Simulation summary

At the r²SCAN ΔSCF on r²SCAN+rVV10 geometries level, an O atom (bonded to H and C, and to Si of the surface) of intact adsorbed iPrOH on dried amorphous SiO2, with strained, exposed Si and 1.4 free OH per nm² (coverage 0.69 per nm²) (remark: not checked against measurements; one small patch, and a learned potential made the glass; the surface is metastable, as it has a lower form; at best metastable, as a reacted form is lower) shows a core-level O 1s binding-energy shift (relative to O bonded to H and C in gaseous iPrOH) of 2.56 eV, an initial-state part of the O 1s shift (relative to O bonded to H and C in gaseous iPrOH) of 3.76 eV and a final-state (screening) part of the O 1s shift (relative to O bonded to H and C in gaseous iPrOH) of -1.20 eV.
At the LAK ΔSCF on r²SCAN geometries level, an O atom (neighbours Ga at 1.94 Å (which has 5 O), Zn at 2.00 Å (4 O), Zn at 2.00 Å (4 O), Ga at 2.05 Å (4 O); 2.39 Å from the defect) at interstitial H (charge -1; as H on metal; nearest metals Ga at 1.7 Å, Zn at 1.9 Å, Ga at 2.4 Å, Ga at 2.6 Å and Ga at 3.2 Å) in a-InGaZnO4 obtained at a quenching rate of 3 K ps⁻¹ (remark: not checked against measurements; a learned potential made the glass; usually not the lowest form at this charge; without the cell's charged background, about 0.2 eV higher per unit of positive charge) shows a core-level O 1s binding-energy shift (relative to its element's mean in the defect-free film) of -0.29 eV.
At the HSE06 ΔSCF on r²SCAN geometries level, an O atom (neighbours Zn at 2.00 Å (which has 4 O), Zn at 2.08 Å (5 O), In at 2.11 Å (4 O), In at 2.15 Å (4 O); 2.41 Å from the defect) at an O vacancy holding one H (charge +1; as H on metal; the missing O was bonded to 4 In; nearest metals In at 2.2 Å, In at 2.2 Å, In at 2.5 Å, In at 3.1 Å and Zn at 3.4 Å) in amorphous indium gallium zinc oxide with an atomic ratio of In:Ga:Zn = 10:1:1 (remark: not checked against measurements; a learned potential made the glass; without the cell's charged background, about 0.2 eV higher per unit of positive charge) shows a core-level O 1s binding-energy shift (relative to its element's mean in the defect-free film) of 0.63 eV.
According to PBEsol ΔSCF on HSE06 geometries, an O atom (bonded to 2 Si at 1.61 to 1.62 Å with an angle of 139°; 3.8 Å from the defect's centre; 3.0 Å into the amorphous SiO2 from the interface) at a Si dangling bond (backed by three Si, a centre of the Pb family) with added Cl (charge 0; 0.2 Å into the Si from the interface) in a stack of SiO2 on Si(001) (model 3) (remark: atoms' shifts narrowly missed their lab check; one small model of the interface) has a core-level O 1s binding-energy shift (relative to the mean line inside the amorphous SiO2 without the defect) of -0.28 eV, an initial-state part of the O 1s shift (relative to the mean line inside the amorphous SiO2 without the defect) of -0.16 eV and a final-state (screening) part of the O 1s shift (relative to the mean line inside the amorphous SiO2 without the defect) of -0.12 eV.
At the LAK ΔSCF on r²SCAN geometries level, an O atom (bonded to 3 Al at 1.76 to 1.87 Å; 2.7 Å from the defect's centre; 3.7 Å into the amorphous Al2O3 from the electrode's outer plane) at an O vacancy (1.2 Å outside the electrode's outer plane) in a stack of amorphous Al2O3 between Mo(110) electrodes with 6.2 more O per nm² (remark: atoms' shifts narrowly missed their lab check; one small model of the interface; the stack has a lower, rebuilt form; the shift's zero is unsure by a few tenths of an eV) shows a core-level O 1s binding-energy shift (relative to the mean line 3 to 5.5 Å from the metal in the amorphous Al2O3 without the defect) of -0.32 eV.
At the HSE06 ΔSCF on r²SCAN geometries level, an O atom (of a hydroxyl; neighbours Zn at 2.00 Å (which has 4 O), Ga at 2.01 Å (6 O), In at 2.31 Å (6 O); H at 0.975 Å; 0.98 Å from the defect) at interstitial H (charge -1; as a hydroxyl; nearest metals Ga at 2.4 Å, In at 2.4 Å, Zn at 2.5 Å, Zn at 2.7 Å and In at 3.1 Å) in amorphous indium gallium zinc oxide with an atomic ratio of In:Ga:Zn = 2:2:1 (remark: a learned potential made the glass; metals trap two of the electrons, and in HSE06 such forms are almost never as stable as charge +1; includes a lasting rearrangement of the glass; without the cell's charged background, about 0.2 eV higher per unit of positive charge) shows a core-level O 1s binding-energy shift (relative to its element's mean in the defect-free film) of 1.18 eV.
At the LAK ΔSCF on r²SCAN geometries level, a random atom in amorphous In-Ga-O with In:Ga = 1:1 (without defects) (remark: not checked against measurements; a learned potential made the glass) shows a core-level O 1s binding-energy shift (relative to its element's mean in the defect-free film, mean over 32 sites) of 0.05 eV, a core-level O 1s binding-energy shift (relative to its element's mean in the defect-free film, lowest of 32 sites) of -0.89 eV, a core-level O 1s binding-energy shift (relative to its element's mean in the defect-free film, highest of 32 sites) of 1.07 eV, a scatter (1σ) of the core-level O 1s binding-energy shift (over 32 sites) of 0.48 eV, a core-level O 1s binding-energy shift (relative to its element's mean in the defect-free film, mean over the 7 sites where it's bonded to 2 In and 1 Ga) of -0.37 eV and a core-level O 1s binding-energy shift (relative to its element's mean in the defect-free film, mean over the 6 sites where it's bonded to 2 In and 2 Ga) of 0.42 eV.
According to r²SCAN ΔSCF, a native O interstitial in monoclinic HfO2 (charge +2, atom: O with 2 O at 1.47 to 1.51 Å and 2 Hf at 2.27 to 2.60 Å, part of the defect) (remark: such values missed their lab check; less sure, as charge may have moved towards the hole) has a core-level O 1s binding-energy shift (relative to the mean over O's sites in the perfect crystal) of 5.47 eV and a final-state (screening) part of the O 1s shift (relative to the mean over O's sites in the perfect crystal) of -0.68 eV.